Relaxed structures from a DFT study of Rh(CH2CHCHCH2)Cp adsorbed on Rh(211) precovered with 7.9 NH per nm²

They can include metastable forms and reference structures, such as a clean host or a free molecule. Learned potentials proposed many of the starting structures, and made any amorphous part.

A slab (C9H25N14Rh121), relaxed in rev-vdW-DF2 with the first 60 atoms held:
169
Lattice="13.4753 0 0 -2.6951 13.2031 0 0 0 27.5" pbc="T T F"
Rh 6.738 0 6
Rh -0.27 1.32 6
Rh 6.199 2.641 6
Rh -0.808 3.961 6
Rh 5.66 5.281 6
Rh -1.347 6.601 6
Rh 5.121 7.922 6
Rh -1.887 9.242 6
Rh 4.582 10.562 6
Rh -2.426 11.883 6
Rh 2.156 0.44 6.778
Rh 8.624 1.76 6.778
Rh 1.617 3.081 6.778
Rh 8.085 4.401 6.778
Rh 1.078 5.721 6.778
Rh 7.546 7.042 6.778
Rh 0.539 8.362 6.778
Rh 7.007 9.682 6.778
Rh 0 11.002 6.778
Rh 6.468 12.323 6.778
Rh 11.05 0.88 7.556
Rh 4.043 2.2 7.556
Rh 10.511 3.521 7.556
Rh 3.504 4.841 7.556
Rh 9.972 6.161 7.556
Rh 2.965 7.482 7.556
Rh 9.433 8.802 7.556
Rh 2.426 10.122 7.556
Rh 8.894 11.443 7.556
Rh 1.887 12.763 7.556
Rh 0 0 8.334
Rh 6.468 1.32 8.334
Rh -0.539 2.641 8.334
Rh 5.929 3.961 8.334
Rh -1.078 5.281 8.334
Rh 5.39 6.601 8.334
Rh -1.617 7.922 8.334
Rh 4.851 9.242 8.334
Rh -2.156 10.562 8.334
Rh 4.312 11.883 8.334
Rh 8.894 0.44 9.112
Rh 1.887 1.76 9.112
Rh 8.355 3.081 9.112
Rh 1.347 4.401 9.112
Rh 7.816 5.721 9.112
Rh 0.808 7.042 9.112
Rh 7.277 8.362 9.112
Rh 0.27 9.682 9.112
Rh 6.738 11.002 9.112
Rh -0.269 12.323 9.112
Rh 4.312 0.88 9.89
Rh 10.78 2.2 9.89
Rh 3.773 3.521 9.89
Rh 10.241 4.841 9.89
Rh 3.234 6.161 9.89
Rh 9.702 7.482 9.89
Rh 2.695 8.802 9.89
Rh 9.163 10.122 9.89
Rh 2.156 11.443 9.89
Rh 8.624 12.763 9.89
Rh 6.753 0.017 10.631
Rh 6.186 2.642 10.645
Rh 5.644 5.282 10.648
Rh 11.048 11.881 10.645
Rh 13.199 1.315 10.654
Rh 12.646 3.949 10.7
Rh 12.118 6.584 10.675
Rh 5.119 7.922 10.651
Rh 11.58 9.237 10.667
Rh 4.571 10.559 10.661
Rh 2.137 0.42 11.438
Rh 1.593 3.088 11.432
Rh 8.075 4.397 11.373
Rh 7.532 7.049 11.434
Rh 0.532 8.354 11.409
Rh 6.997 9.674 11.414
Rh -0.011 11.004 11.423
Rh 6.451 12.344 11.428
Rh 8.604 1.754 11.456
Rh 1.052 5.713 11.462
Rh 4.043 2.172 12.146
Rh 11.025 0.856 12.175
Rh 10.49 3.507 12.173
Rh 3.478 4.858 12.161
Rh 9.938 6.171 12.18
Rh 2.959 7.498 12.206
Rh 9.441 8.804 12.182
Rh 2.438 10.123 12.207
Rh 8.856 11.421 12.18
Rh 1.924 12.744 12.162
Rh 6.48 1.352 13.029
Rh -0.505 2.543 13.038
Rh 5.893 3.987 13.015
Rh 5.373 6.616 13.02
Rh 11.79 7.931 13.041
Rh 4.838 9.212 13.023
Rh 4.336 11.892 13.008
Rh 11.288 10.504 13.069
Rh -2.68 13.164 13.121
Rh 12.344 5.117 13.217
Rh 1.978 1.764 13.725
Rh 8.363 3.114 13.702
Rh 7.807 5.734 13.713
Rh 0.28 9.684 13.706
Rh 6.675 11.026 13.702
Rh 7.206 8.359 13.79
Rh 8.83 0.461 13.918
Rh 1.425 4.361 13.925
Rh -0.135 12.3 13.87
Rh 0.836 7.061 13.973
N -1.031 6.691 14.389
N -1.933 11.879 14.449
Rh 2.27 11.424 14.528
Rh 8.554 12.707 14.504
Rh 4.383 0.829 14.577
N 12.608 1.12 14.623
Rh 10.847 2.181 14.566
N 5.647 2.38 14.647
N 5.12 5.223 14.582
Rh 9.628 7.517 14.583
Rh 9.059 10.128 14.571
Rh 3.907 3.471 14.651
Rh 10.096 4.841 14.743
Rh 3.38 6.172 14.735
Rh 2.769 8.805 14.708
N 11.842 3.969 14.883
N 2.079 3.008 15.248
N 8.219 4.473 15.193
N 0.874 8.632 15.214
N 1.546 5.778 15.299
Rh 4.66 10.53 15.29
H 6.273 2.543 15.445
H 5.786 5.323 15.361
H 12.027 6.639 15.353
H -2.396 11.821 15.387
H 13.18 1.2 15.476
N 8.248 8.58 15.482
N 0.97 12.473 15.542
H 12.457 4.11 15.699
C 8.029 0.168 15.935
H 6.954 0.379 15.854
N 9.282 11.518 15.944
N 10.357 6.397 16.027
C 8.814 1.358 16.079
H 8.21 2.27 16.059
H 1.797 2.929 16.233
H 7.841 4.457 16.152
H 0.472 8.598 16.162
H 1.185 5.7 16.26
C 10.171 1.596 16.52
H 7.923 8.515 16.455
C 5.589 12.034 16.489
H 0.639 12.383 16.51
C 4.019 7.218 16.629
H 6.26 7.029 16.666
H 6.654 11.81 16.651
C 5.379 7.667 16.76
C 3.177 8.418 16.789
H 8.685 11.434 16.786
H 10.734 0.738 16.905
H 9.763 6.33 16.872
H 10.3 2.505 17.123
H 3.723 6.262 17.088
C 5.412 9.035 17.062
C 4.058 9.544 17.114
H 2.209 8.334 17.293
H 6.299 9.589 17.366
H 5.031 11.909 17.435
H 3.723 10.344 17.778

A slab (C9H25N14Rh121), relaxed in rev-vdW-DF2 with the first 60 atoms held:
169
Lattice="13.4753 0 0 -2.6951 13.2031 0 0 0 27.5" pbc="T T F"
Rh 6.738 0 6
Rh -0.27 1.32 6
Rh 6.199 2.641 6
Rh -0.808 3.961 6
Rh 5.66 5.281 6
Rh -1.347 6.601 6
Rh 5.121 7.922 6
Rh -1.887 9.242 6
Rh 4.582 10.562 6
Rh -2.426 11.883 6
Rh 2.156 0.44 6.778
Rh 8.624 1.76 6.778
Rh 1.617 3.081 6.778
Rh 8.085 4.401 6.778
Rh 1.078 5.721 6.778
Rh 7.546 7.042 6.778
Rh 0.539 8.362 6.778
Rh 7.007 9.682 6.778
Rh 0 11.002 6.778
Rh 6.468 12.323 6.778
Rh 11.05 0.88 7.556
Rh 4.043 2.2 7.556
Rh 10.511 3.521 7.556
Rh 3.504 4.841 7.556
Rh 9.972 6.161 7.556
Rh 2.965 7.482 7.556
Rh 9.433 8.802 7.556
Rh 2.426 10.122 7.556
Rh 8.894 11.443 7.556
Rh 1.887 12.763 7.556
Rh 0 0 8.334
Rh 6.468 1.32 8.334
Rh -0.539 2.641 8.334
Rh 5.929 3.961 8.334
Rh -1.078 5.281 8.334
Rh 5.39 6.601 8.334
Rh -1.617 7.922 8.334
Rh 4.851 9.242 8.334
Rh -2.156 10.562 8.334
Rh 4.312 11.883 8.334
Rh 8.894 0.44 9.112
Rh 1.887 1.76 9.112
Rh 8.355 3.081 9.112
Rh 1.347 4.401 9.112
Rh 7.816 5.721 9.112
Rh 0.808 7.042 9.112
Rh 7.277 8.362 9.112
Rh 0.27 9.682 9.112
Rh 6.738 11.002 9.112
Rh -0.269 12.323 9.112
Rh 4.312 0.88 9.89
Rh 10.78 2.2 9.89
Rh 3.773 3.521 9.89
Rh 10.241 4.841 9.89
Rh 3.234 6.161 9.89
Rh 9.702 7.482 9.89
Rh 2.695 8.802 9.89
Rh 9.163 10.122 9.89
Rh 2.156 11.443 9.89
Rh 8.624 12.763 9.89
Rh 6.737 0.003 10.63
Rh 12.651 3.957 10.645
Rh 5.643 5.276 10.637
Rh -1.886 9.237 10.623
Rh 13.189 1.323 10.678
Rh 6.186 2.644 10.669
Rh 12.111 6.597 10.672
Rh 5.1 7.915 10.679
Rh 4.572 10.565 10.671
Rh 11.043 11.884 10.662
Rh 2.156 0.446 11.389
Rh 8.604 1.766 11.426
Rh 8.065 4.404 11.435
Rh 1.051 5.719 11.433
Rh 7.515 7.035 11.413
Rh 0.524 8.357 11.43
Rh 7.003 9.681 11.386
Rh -0.02 11.004 11.404
Rh 1.59 3.058 11.459
Rh 6.452 12.305 11.453
Rh 9.984 6.157 12.149
Rh 11.057 0.876 12.182
Rh 4.043 2.207 12.171
Rh 10.477 3.52 12.165
Rh 3.48 4.832 12.152
Rh 2.961 7.484 12.193
Rh 9.408 8.798 12.172
Rh 2.442 10.12 12.161
Rh 8.899 11.448 12.174
Rh 1.859 12.768 12.176
Rh 6.494 1.332 13.032
Rh -1.601 7.92 13.034
Rh -2.133 10.522 12.992
Rh 4.301 11.919 13.027
Rh 12.879 2.666 13.077
Rh 5.91 3.954 13.081
Rh 12.377 5.293 13.093
Rh 5.365 6.558 13.061
Rh 4.777 9.22 13.076
Rh 10.716 13.188 13.063
Rh 8.922 0.457 13.725
Rh 1.352 4.392 13.747
Rh 7.868 5.766 13.722
Rh 7.277 8.351 13.748
Rh 0.295 9.74 13.724
Rh -0.287 12.323 13.748
Rh 8.281 3.088 13.794
Rh 0.774 7.038 13.765
Rh 1.842 1.747 13.886
Rh 6.694 10.976 13.889
Rh 4.385 0.887 14.532
Rh 9.249 10.113 14.519
Rh 2.185 11.5 14.539
N 12.151 3.885 14.579
N 5.177 5.179 14.576
Rh 9.748 7.525 14.551
Rh 2.641 8.841 14.61
N 11.024 9.112 14.596
Rh 8.619 12.759 14.604
N 3.462 13.086 14.604
N 1.01 0.126 14.685
Rh 10.766 2.254 14.719
Rh 3.82 3.552 14.716
Rh 10.24 4.859 14.73
Rh 3.248 6.16 14.705
N 5.878 9.354 14.672
H 6.753 0.021 15.431
N 9.924 0.651 15.442
H -0.719 3.991 15.403
H 5.776 5.315 15.401
N 8.832 6.061 15.436
N 1.815 7.273 15.432
H -1.842 9.249 15.412
N 1.271 10.039 15.44
N 3.056 1.917 15.479
N 9.252 3.305 15.489
N 2.302 4.59 15.484
N 7.927 11.136 15.481
H 0.655 0.028 15.646
H 5.617 9.264 15.671
H 9.513 0.574 16.381
H 2.673 1.791 16.423
H 8.842 3.224 16.429
H 1.909 4.511 16.432
H 8.429 6.002 16.379
H 1.411 7.178 16.372
H 0.845 9.997 16.375
H 7.551 10.929 16.421
H 5.252 11.558 16.4
H 6.624 7.516 16.492
H 4.912 7.134 17.035
H 8.256 8.617 17.066
C 5.898 7.519 17.315
H 3.283 9.941 17.253
C 5.08 11.262 17.435
C 4.029 10.405 17.898
C 8.066 8.978 18.083
Rh 5.97 9.433 18.325
H 8.792 9.721 18.425
C 5.86 11.621 18.585
H 6.747 12.253 18.586
C 6.323 7.377 18.672
C 7.466 8.142 19.076
C 4.117 10.3 19.325
H 5.736 6.835 19.417
C 5.246 11.052 19.751
H 3.446 9.732 19.964
H 7.753 8.181 20.129
H 5.596 11.167 20.773

A slab (C9H25N14Rh121), relaxed in rev-vdW-DF2 with the first 60 atoms held:
169
Lattice="13.4753 0 0 -2.6951 13.2031 0 0 0 27.5" pbc="T T F"
Rh 6.738 0 6
Rh -0.27 1.32 6
Rh 6.199 2.641 6
Rh -0.808 3.961 6
Rh 5.66 5.281 6
Rh -1.347 6.601 6
Rh 5.121 7.922 6
Rh -1.887 9.242 6
Rh 4.582 10.562 6
Rh -2.426 11.883 6
Rh 2.156 0.44 6.778
Rh 8.624 1.76 6.778
Rh 1.617 3.081 6.778
Rh 8.085 4.401 6.778
Rh 1.078 5.721 6.778
Rh 7.546 7.042 6.778
Rh 0.539 8.362 6.778
Rh 7.007 9.682 6.778
Rh 0 11.002 6.778
Rh 6.468 12.323 6.778
Rh 11.05 0.88 7.556
Rh 4.043 2.2 7.556
Rh 10.511 3.521 7.556
Rh 3.504 4.841 7.556
Rh 9.972 6.161 7.556
Rh 2.965 7.482 7.556
Rh 9.433 8.802 7.556
Rh 2.426 10.122 7.556
Rh 8.894 11.443 7.556
Rh 1.887 12.763 7.556
Rh 0 0 8.334
Rh 6.468 1.32 8.334
Rh -0.539 2.641 8.334
Rh 5.929 3.961 8.334
Rh -1.078 5.281 8.334
Rh 5.39 6.601 8.334
Rh -1.617 7.922 8.334
Rh 4.851 9.242 8.334
Rh -2.156 10.562 8.334
Rh 4.312 11.883 8.334
Rh 8.894 0.44 9.112
Rh 1.887 1.76 9.112
Rh 8.355 3.081 9.112
Rh 1.347 4.401 9.112
Rh 7.816 5.721 9.112
Rh 0.808 7.042 9.112
Rh 7.277 8.362 9.112
Rh 0.27 9.682 9.112
Rh 6.738 11.002 9.112
Rh -0.269 12.323 9.112
Rh 4.312 0.88 9.89
Rh 10.78 2.2 9.89
Rh 3.773 3.521 9.89
Rh 10.241 4.841 9.89
Rh 3.234 6.161 9.89
Rh 9.702 7.482 9.89
Rh 2.695 8.802 9.89
Rh 9.163 10.122 9.89
Rh 2.156 11.443 9.89
Rh 8.624 12.763 9.89
Rh 6.732 0.014 10.648
Rh 6.192 2.64 10.627
Rh 12.117 6.604 10.644
Rh 4.604 10.574 10.641
Rh 11.048 11.88 10.633
Rh 13.189 1.306 10.669
Rh 12.646 3.963 10.667
Rh 5.652 5.285 10.666
Rh 5.108 7.927 10.661
Rh 11.576 9.245 10.675
Rh 8.609 1.755 11.434
Rh 1.605 3.075 11.396
Rh 8.057 4.395 11.407
Rh 1.059 5.692 11.432
Rh 7.542 7.037 11.408
Rh 0.543 8.372 11.391
Rh -0.003 11.006 11.419
Rh 6.46 12.337 11.426
Rh 2.13 0.446 11.456
Rh 6.99 9.672 11.468
Rh 8.892 11.435 12.138
Rh 1.916 12.759 12.147
Rh 11.012 0.893 12.241
Rh 3.997 2.189 12.163
Rh 10.502 3.503 12.178
Rh 3.493 4.838 12.175
Rh 9.933 6.154 12.183
Rh 2.976 7.503 12.185
Rh 9.407 8.793 12.177
Rh 2.455 10.108 12.213
Rh 6.437 1.32 13.037
Rh 12.84 2.624 12.982
Rh 5.872 3.917 13.023
Rh 12.354 5.323 13.016
Rh 5.307 6.594 13.022
Rh 4.822 9.271 13.041
Rh 4.319 11.911 13.003
Rh 10.785 13.162 13.028
Rh -1.6 7.916 13.111
Rh 11.313 10.562 13.165
Rh 8.396 3.08 13.719
Rh 0.842 7.039 13.665
Rh -0.177 12.36 13.749
Rh 8.864 0.458 13.8
Rh 1.263 4.391 13.836
Rh 7.761 5.685 13.839
Rh 0.417 9.707 13.776
Rh 6.633 10.992 13.799
Rh 1.778 1.714 13.944
Rh 7.222 8.348 13.862
N 5.7 2.553 14.546
Rh 3.217 6.177 14.547
N -1.333 9.329 14.479
Rh 2.242 11.442 14.489
Rh 8.612 12.704 14.452
N 0.322 2.858 14.645
Rh 10.251 4.788 14.642
N 11.512 6.373 14.623
Rh 9.725 7.424 14.556
N 10.509 11.834 14.595
Rh 4.378 0.883 14.693
Rh 3.818 3.506 14.696
N 6.332 6.766 14.665
Rh 9.141 10.139 14.697
Rh 10.78 2.04 14.831
Rh 2.754 8.89 14.771
N 8.394 4.398 15.21
N 1.772 7.297 15.342
H 6.283 2.731 15.373
H 12.129 6.491 15.439
H -1.714 9.226 15.432
Rh 4.608 10.911 15.42
N 7.682 11.26 15.448
H -2.408 11.985 15.446
N 0.877 12.435 15.448
H -0.189 2.956 15.547
N 2.438 4.647 15.456
N 8.415 8.505 15.494
N 2.943 1.934 15.558
H 5.946 6.733 15.618
H 7.313 1.292 15.672
C 8.214 0.69 15.822
N 11.296 3.62 15.886
H 8.038 4.307 16.172
H 1.417 7.129 16.295
C 9.307 1.527 16.371
H 2.05 4.561 16.405
H 7.952 8.392 16.403
H 7.264 11.178 16.382
H 0.504 12.354 16.402
H 2.595 1.878 16.524
C 5.146 12.633 16.521
H 8.991 2.507 16.748
H 10.821 0.017 16.821
C 10.585 1.081 16.783
H 10.877 3.625 16.835
C 3.011 8.984 16.958
H 3.773 6.842 17.076
C 3.991 7.909 17.134
H 4.209 12.802 17.078
H 5.931 12.341 17.237
H 1.977 8.882 17.307
C 3.728 10.229 17.253
C 5.229 8.462 17.386
C 5.11 9.891 17.447
H 11.156 1.682 17.495
H 6.154 7.903 17.546
H 3.222 11.082 17.705
H 5.842 10.524 17.945

A slab (C9H25N14Rh121), relaxed in rev-vdW-DF2 with the first 60 atoms held:
169
Lattice="13.4753 0 0 -2.6951 13.2031 0 0 0 27.5" pbc="T T F"
Rh 6.738 0 6
Rh -0.27 1.32 6
Rh 6.199 2.641 6
Rh -0.808 3.961 6
Rh 5.66 5.281 6
Rh -1.347 6.601 6
Rh 5.121 7.922 6
Rh -1.887 9.242 6
Rh 4.582 10.562 6
Rh -2.426 11.883 6
Rh 2.156 0.44 6.778
Rh 8.624 1.76 6.778
Rh 1.617 3.081 6.778
Rh 8.085 4.401 6.778
Rh 1.078 5.721 6.778
Rh 7.546 7.042 6.778
Rh 0.539 8.362 6.778
Rh 7.007 9.682 6.778
Rh 0 11.002 6.778
Rh 6.468 12.323 6.778
Rh 11.05 0.88 7.556
Rh 4.043 2.2 7.556
Rh 10.511 3.521 7.556
Rh 3.504 4.841 7.556
Rh 9.972 6.161 7.556
Rh 2.965 7.482 7.556
Rh 9.433 8.802 7.556
Rh 2.426 10.122 7.556
Rh 8.894 11.443 7.556
Rh 1.887 12.763 7.556
Rh 0 0 8.334
Rh 6.468 1.32 8.334
Rh -0.539 2.641 8.334
Rh 5.929 3.961 8.334
Rh -1.078 5.281 8.334
Rh 5.39 6.601 8.334
Rh -1.617 7.922 8.334
Rh 4.851 9.242 8.334
Rh -2.156 10.562 8.334
Rh 4.312 11.883 8.334
Rh 8.894 0.44 9.112
Rh 1.887 1.76 9.112
Rh 8.355 3.081 9.112
Rh 1.347 4.401 9.112
Rh 7.816 5.721 9.112
Rh 0.808 7.042 9.112
Rh 7.277 8.362 9.112
Rh 0.27 9.682 9.112
Rh 6.738 11.002 9.112
Rh -0.269 12.323 9.112
Rh 4.312 0.88 9.89
Rh 10.78 2.2 9.89
Rh 3.773 3.521 9.89
Rh 10.241 4.841 9.89
Rh 3.234 6.161 9.89
Rh 9.702 7.482 9.89
Rh 2.695 8.802 9.89
Rh 9.163 10.122 9.89
Rh 2.156 11.443 9.89
Rh 8.624 12.763 9.89
Rh 6.737 0.002 10.631
Rh 12.651 3.958 10.644
Rh 5.644 5.277 10.635
Rh -1.887 9.237 10.625
Rh 13.189 1.324 10.676
Rh 6.187 2.644 10.668
Rh 12.111 6.598 10.673
Rh 5.102 7.916 10.676
Rh 4.572 10.566 10.67
Rh 11.042 11.884 10.662
Rh 2.157 0.446 11.387
Rh 8.604 1.767 11.426
Rh 8.066 4.405 11.434
Rh 1.052 5.718 11.432
Rh 7.517 7.037 11.415
Rh 0.524 8.355 11.428
Rh 7.004 9.683 11.39
Rh -0.022 11.005 11.405
Rh 1.59 3.059 11.458
Rh 6.45 12.303 11.456
Rh 9.986 6.159 12.149
Rh 11.056 0.878 12.18
Rh 4.045 2.205 12.171
Rh 10.478 3.522 12.164
Rh 3.483 4.83 12.151
Rh 2.963 7.483 12.188
Rh 9.404 8.799 12.175
Rh 2.44 10.119 12.16
Rh 8.895 11.448 12.175
Rh 1.859 12.764 12.179
Rh 6.494 1.331 13.031
Rh -1.6 7.92 13.04
Rh -2.138 10.521 13.001
Rh 4.295 11.917 13.027
Rh 12.881 2.67 13.076
Rh 5.913 3.952 13.076
Rh 12.379 5.295 13.094
Rh 5.37 6.557 13.055
Rh 4.784 9.223 13.066
Rh 10.715 13.19 13.054
Rh 8.92 0.458 13.723
Rh 7.872 5.769 13.72
Rh 0.292 9.732 13.72
Rh -0.288 12.325 13.748
Rh 8.281 3.09 13.795
Rh 1.356 4.394 13.75
Rh 0.78 7.035 13.764
Rh 7.266 8.352 13.752
Rh 1.852 1.755 13.876
Rh 6.677 10.975 13.922
Rh 4.39 0.878 14.539
Rh 9.746 7.537 14.547
Rh 9.232 10.115 14.524
N 12.154 3.889 14.581
N 5.184 5.175 14.572
Rh 2.655 8.833 14.6
N 11.02 9.133 14.601
Rh 2.179 11.486 14.559
Rh 8.62 12.763 14.59
N 3.461 13.069 14.607
N 1.008 0.147 14.669
Rh 10.768 2.262 14.714
Rh 3.826 3.545 14.716
Rh 10.243 4.867 14.729
Rh 3.266 6.154 14.697
N 5.856 9.34 14.691
N 9.93 0.656 15.432
H -0.718 3.994 15.406
H 5.787 5.309 15.393
N 8.835 6.071 15.435
N 1.835 7.264 15.421
H -1.858 9.29 15.427
N 1.274 10.003 15.425
H 4.071 13.195 15.424
N 3.057 1.912 15.479
N 9.255 3.312 15.488
N 2.312 4.589 15.485
N 7.925 11.157 15.502
H 0.662 0.061 15.635
H 5.499 9.223 15.649
H 0.813 9.896 16.349
H 9.527 0.568 16.374
H 2.668 1.784 16.421
H 8.851 3.229 16.43
H 1.917 4.513 16.432
H 8.427 6.006 16.375
H 1.461 7.165 16.37
H -0.711 7.475 16.386
H 7.559 11.043 16.455
H -0.811 11.655 16.552
H 10.897 11.164 16.689
C -1.619 11.302 17.203
C -0.917 7.668 17.44
H 10.342 8.021 17.417
H 0.951 11.573 17.597
C 11.261 7.94 17.998
Rh -0.887 9.672 18.407
H 1.086 7.5 18.465
C 0.011 7.658 18.528
C 0.727 11.106 18.562
C -1.651 11.633 18.593
H 1.614 10.799 19.121
H 10.889 11.812 19.13
C -0.418 11.52 19.314
C 11.385 8.025 19.42
C -0.716 7.867 19.751
H 10.575 8.211 20.12
H -0.41 11.606 20.403
H -0.285 7.891 20.749

A slab (C9H25N14Rh121), relaxed in rev-vdW-DF2 with the first 60 atoms held:
169
Lattice="13.4753 0 0 -2.6951 13.2031 0 0 0 27.5" pbc="T T F"
Rh 6.738 0 6
Rh -0.27 1.32 6
Rh 6.199 2.641 6
Rh -0.808 3.961 6
Rh 5.66 5.281 6
Rh -1.347 6.601 6
Rh 5.121 7.922 6
Rh -1.887 9.242 6
Rh 4.582 10.562 6
Rh -2.426 11.883 6
Rh 2.156 0.44 6.778
Rh 8.624 1.76 6.778
Rh 1.617 3.081 6.778
Rh 8.085 4.401 6.778
Rh 1.078 5.721 6.778
Rh 7.546 7.042 6.778
Rh 0.539 8.362 6.778
Rh 7.007 9.682 6.778
Rh 0 11.002 6.778
Rh 6.468 12.323 6.778
Rh 11.05 0.88 7.556
Rh 4.043 2.2 7.556
Rh 10.511 3.521 7.556
Rh 3.504 4.841 7.556
Rh 9.972 6.161 7.556
Rh 2.965 7.482 7.556
Rh 9.433 8.802 7.556
Rh 2.426 10.122 7.556
Rh 8.894 11.443 7.556
Rh 1.887 12.763 7.556
Rh 0 0 8.334
Rh 6.468 1.32 8.334
Rh -0.539 2.641 8.334
Rh 5.929 3.961 8.334
Rh -1.078 5.281 8.334
Rh 5.39 6.601 8.334
Rh -1.617 7.922 8.334
Rh 4.851 9.242 8.334
Rh -2.156 10.562 8.334
Rh 4.312 11.883 8.334
Rh 8.894 0.44 9.112
Rh 1.887 1.76 9.112
Rh 8.355 3.081 9.112
Rh 1.347 4.401 9.112
Rh 7.816 5.721 9.112
Rh 0.808 7.042 9.112
Rh 7.277 8.362 9.112
Rh 0.27 9.682 9.112
Rh 6.738 11.002 9.112
Rh -0.269 12.323 9.112
Rh 4.312 0.88 9.89
Rh 10.78 2.2 9.89
Rh 3.773 3.521 9.89
Rh 10.241 4.841 9.89
Rh 3.234 6.161 9.89
Rh 9.702 7.482 9.89
Rh 2.695 8.802 9.89
Rh 9.163 10.122 9.89
Rh 2.156 11.443 9.89
Rh 8.624 12.763 9.89
Rh 6.738 0.001 10.629
Rh 12.651 3.959 10.644
Rh 5.644 5.277 10.637
Rh 11.588 9.238 10.625
Rh 13.19 1.323 10.677
Rh 6.188 2.644 10.667
Rh 12.11 6.598 10.671
Rh 5.101 7.915 10.678
Rh 4.573 10.565 10.67
Rh 11.043 11.883 10.664
Rh 2.157 0.446 11.386
Rh 8.604 1.767 11.424
Rh 8.065 4.404 11.434
Rh 1.051 5.72 11.433
Rh 7.515 7.037 11.416
Rh 0.523 8.358 11.431
Rh 7.003 9.682 11.391
Rh -0.021 11.003 11.407
Rh 1.59 3.061 11.455
Rh 6.453 12.302 11.453
Rh 9.985 6.159 12.149
Rh 11.058 0.877 12.179
Rh 4.045 2.207 12.169
Rh 10.477 3.522 12.163
Rh 3.481 4.831 12.153
Rh 2.96 7.483 12.192
Rh 9.405 8.8 12.177
Rh 2.442 10.119 12.16
Rh 8.898 11.446 12.176
Rh 1.86 12.765 12.176
Rh 6.496 1.332 13.025
Rh -1.603 7.92 13.034
Rh -2.136 10.522 13.005
Rh 4.302 11.917 13.021
Rh 12.88 2.67 13.076
Rh 5.909 3.952 13.08
Rh 12.378 5.295 13.093
Rh 5.364 6.556 13.06
Rh 4.782 9.22 13.069
Rh 10.717 13.192 13.063
Rh 8.92 0.457 13.718
Rh 1.354 4.395 13.748
Rh 7.867 5.764 13.718
Rh 0.297 9.741 13.729
Rh -0.288 12.331 13.749
Rh 8.279 3.088 13.795
Rh 0.775 7.039 13.766
Rh 7.269 8.35 13.753
Rh 1.853 1.757 13.863
Rh 6.68 10.97 13.923
Rh 4.395 0.88 14.532
Rh 9.241 10.111 14.535
Rh 2.191 11.492 14.543
N 12.154 3.889 14.581
N 5.175 5.176 14.576
Rh 9.744 7.528 14.551
Rh 2.65 8.834 14.608
N 11.022 9.11 14.602
Rh 8.618 12.759 14.582
N 3.47 13.075 14.602
N 1.013 0.158 14.677
Rh 10.769 2.257 14.71
Rh 3.819 3.547 14.726
Rh 10.24 4.86 14.729
Rh 3.25 6.154 14.711
N 5.859 9.336 14.692
N 9.924 0.652 15.424
H -0.719 4.001 15.406
H 5.779 5.313 15.395
N 8.828 6.063 15.431
N 1.817 7.272 15.431
H -1.839 9.216 15.419
N 1.286 10.027 15.438
H 4.083 13.2 15.417
N 3.057 1.901 15.467
N 9.255 3.304 15.488
N 2.298 4.585 15.489
N 7.928 11.155 15.501
H 5.504 9.218 15.65
H 0.699 0.104 15.664
H -1.502 11.263 16.182
H 9.533 0.566 16.371
H 2.635 1.733 16.387
H 8.855 3.216 16.431
H 1.895 4.509 16.432
H 8.425 6.008 16.373
H 1.415 7.186 16.373
H 0.87 9.987 16.378
H 7.564 11.045 16.456
H 12.033 1.087 17.192
H 0.234 2.276 17.17
C -1.28 11.392 17.241
H 0.607 12.598 17.189
C -0.161 12.101 17.783
C 0.839 2.012 18.044
C 12.098 0.442 18.074
H 1.831 2.477 18.066
H 8.67 12.833 18.082
H 10.51 10.32 18.27
C -2.044 10.894 18.351
Rh -2.031 13.093 18.45
C -0.202 11.987 19.215
C 12.54 0.946 19.337
C 0.234 1.77 19.318
C -1.357 11.233 19.562
H 0.526 12.404 19.906
H 12.12 0.613 20.288
H 0.707 2.074 20.255
H -1.679 10.978 20.569
